compound  symmetry  case  theory  remark  surface energy [J/m²]
CaMgSb2(100) slab  Pmmn, No. 59  thickness t = 10.9 Å  vdW-DF-cx  doubtful: it includes the strain energy of another functional's geometry  0.94
Mo2AlC(11-20) slab  R3m, No. 160  thickness t = 4.5 Å  r²SCAN  -  2.56